{"formula": "gas-phase dissociative ionization e⁻ + CrO2(NEtMe)2 → CrO(NEtMe)2⁺ + O + 2 e⁻", "xc": "r²SCAN-D4//ωB97X-D3(BJ)", "remark": "not checked against measurements; the double hybrid and the other functionals disagree", "thermochemical threshold energy at 0 K [eV]": 12.34}
{"formula": "gas-phase dissociative electron attachment e⁻ + SnMe3(NHMe) → SnMe3 + NHMe⁻", "xc": "CCSD(T)//ωB97X-D3(BJ)", "remark": "not checked against measurements", "thermochemical threshold energy at 0 K [eV]": 2.62}
{"formula": "the gas-phase ion-pair formation e⁻ + La(NH2)(NEtMe)2 → La(NH2)(NEtMe)⁺ + NEtMe⁻ + e⁻", "xc": "r²SCAN-D4//ωB97X-D3(BJ)", "remark": "not checked against measurements", "thermochemical threshold energy at 0 K [eV]": 7.35}
{"formula": "gas-phase dissociative ionization e⁻ + SnCl3(NMe2) → SnCl3 + NMe2⁺ (rearranged) + 2 e⁻", "xc": "B2GP-PLYP-D3(BJ)//ωB97X-D3(BJ)", "remark": "not checked against measurements", "thermochemical threshold energy at 0 K [eV]": 8.27}
{"formula": "gas-phase dissociative ionization e⁻ + Zr(NCO)(NMe2)3 → Zr(NCO)(NMe2)2 + NMe2⁺ (rearranged) + 2 e⁻", "xc": "ωB97M-V//ωB97X-D3(BJ)", "remark": "not checked against measurements", "thermochemical threshold energy at 0 K [eV]": 9.61}
{"formula": "gas-phase dissociative electron attachment e⁻ + RuH(iPr-amd)(CO)2 → RuH(iPr-amd)(CO)⁻ + CO", "case": "iPr-amd: N,N'-diisopropylacetamidinato", "xc": "PBE0-D3(BJ)//ωB97X-D3(BJ)", "remark": "not checked against measurements", "thermochemical threshold energy at 0 K [eV]": 0.98}
{"formula": "gas-phase dissociative ionization e⁻ + SbMe2(tBu) → SbMe(tBu) + CH3⁺ + 2 e⁻", "xc": "B2GP-PLYP-D3(BJ)//ωB97X-D3(BJ)", "remark": "not checked against measurements", "thermochemical threshold energy at 0 K [eV]": 12.24}
{"formula": "gas-phase dissociative electron attachment e⁻ + La(NEtMe)2(OH) → La(NEtMe)2 + OH⁻", "xc": "B2GP-PLYP-D3(BJ)//ωB97X-D3(BJ)", "remark": "not checked against measurements", "thermochemical threshold energy at 0 K [eV]": 3.49}